Calculated properties

- AlBN2 (P3m1), biaxially strained by +4.5% in the (0001) plane: HSE06@PBE calculated smallest direct gap 5.642 eV